Ru3AuAlB7 (Pm, #6) by DFT-PBEsol → DOS within ~0.4 eV of EF 0.272 states/eV per atom
Ge2Si (I-4m2, #119), -1% biaxial strain in the (001) plane by GFN1-xTB (tight binding) → elastic strain energy 1.684 meV/atom, average of the two in-plane principal stresses (tension taken as positive) -1.158 GPa
LaAlPAs (P3m1, #156) by DFT (LDA) → wavenumber of the lowest-lying optical phonon at the Brillouin zone centre (negative if imaginary) 27.43 1/cm
Fe3Si (triiron silicide) (Pm-3n, #223) by WC → theoretical band-gap energy 0.00 eV; vs experiment: Fe3Si (Fm-3m): band gap = 0 eV (metallic, no gap)
MnCoPd3Ni3 (P-4m2, #115), +1.5% biaxial strain in the (100) plane by PET-OMat-S (machine-learned potential) → elastic strain energy 2.843 meV/atom, average of the two in-plane principal stresses (tension taken as positive) 2.252 GPa
thortveitite-type indium disilicate by DFT-PBE → average In-site bond length (6 nearest neighbors) 2.202 Å
ZrWMo2N4 (P2/m, #10) by PET-MAD-S 1.6 (machine-learned potential) → volume per atom 10.6 A^3/atom
K2TaVO6 (P4/mmm) by DFT-r2SCAN → theoretical band-gap energy 0.27 eV
ordered Hf0.5Ti0.5SiC2 (P3m1, #156), +1.5% biaxial strain in the (0001) plane by DFT (LDA) → theoretical band-gap energy 0.98 eV
Ag2MnGeTe4 (I-42m, #121) by DFT-PBE (remark: not the ground state; doubtful: it includes the strain energy of another functional's geometry) → formation enthalpy 0.10 eV atom⁻¹
TiNbC (P3m1, #156) by DFT-r2SCAN → theoretical band-gap energy 0.00 eV
cubic PbMoO3, at 2 GPa by PET-OMAD-S (machine-learned potential) (remark: without LO-TO splitting) → highest phonon wavenumber at q = 0 (without LO–TO splitting) 578 1/cm
BiInSe3, sheet, +3.6% uniaxial strain in its plane, at right angles to a shortest lattice vector by DFT-PBE → lateral strain ε_lat (in-plane) -1.154 %
TaMoSe3S (P3m1) by optB86b-vdW → total density of states (TDOS) at EF 0.523 states/eV per atom
Co2AgAu (P-6m2, #187), +2.25% uniaxial strain along [1-100], other dimensions held by DFT-PBEsol → magnetic moment per atom 0.92 Bohr magnetons per atom
TaNbSe5 (Pm) by DFT-r2SCAN → formation enthalpy -0.50 eV atom⁻¹
Ca2ZnO2Cl2 (I4/mmm, #139) by DFT-PBEsol → hole effective mass mh* harmonically averaged over directions 0.704 m_0
HfMoN2 (P-6) by DFT-r2SCAN → DOS within ~0.4 eV of EF 0.166 states/eV per atom
ZrWO5 (Pm) by DFT (LDA) → hole effective mass mh* harmonically averaged over directions 1.921 m_0
anti-CdCl2-type cesium monoxide by DFT-PBE → theoretical band-gap energy 0.44 eV; vs experiment: band gap = 2.0 eV (approximate)
Fe12Co9Ga2B6 (Fm-3m, #225) by DFT-PBE → lattice parameter a 10.55 Å
A15 V3As (Pm-3n) by DFT-PBE → density 7.136 g/cm3, average nearest-neighbor distance ⟨dNN⟩ 2.436 Å, lattice parameter a 4.733 Å, average As-site bond length (12 nearest neighbors) 2.646 Å; vs experiment: a = 4.743 Å (A15)
Co2Ni2Cu4Al7 (P3m1, #156) by MACE-MPA-0 (machine-learned potential) → formation enthalpy -0.15 eV atom⁻¹
ordered Mg0.75Zn0.25O (Pm-3m, #221), at 15 GPa by DFT-PBEsol → static relative permittivity 10.0